DFT results

transition-state theory on HSE06-D3(BJ)//r²SCAN+rVV10 run on non-crystalline Al2O3 with 7.2 surface OH groups per square nanometer, reaction O-H* + MoO2Cl2 → O-MoO2Cl* + HCl at a full inhibitor layer of butylphosphonic acid (bound by BuPO3H2 + OH* → PC4H10O3* + H2O; 5.4 per nm²), 1.11 nm² cell, gas at 10 Pa (remark: not checked against measurements; from a constrained structure, not a true saddle; one patch of a glass that a learned potential made; the reference layer relaxed to a lower form; the slab has a lower form; with estimated vibrations) finished: base-10 logarithm of the unimolecular rate constant from the adsorbed state in s⁻¹ at 400 °C = -30.0
transition-state theory on HSE06-D3(BJ)//r²SCAN+rVV10 run on a-Si3N4 with 4.3 NH2/nm² and 4.3 NH/nm², reaction RuO4 → RuO4* (in which the surface's Si-N bond parts) at a full inhibitor layer of pivalic acid (bound by tBuCOOH + NH2* → C5H9O2* + NH3; 3.4 per nm²), less one molecule per cell,, 1.16 nm² cell, gas at 10 Pa (remark: not checked against measurements; from a constrained structure, not a true saddle; its edge-sharing tetrahedra may be unusually reactive; one patch of a glass that a learned potential made; the slab has a lower form; with estimated vibrations) finished: base-10 logarithm of the unimolecular rate constant from the adsorbed state in s⁻¹ at 250 °C = -48.1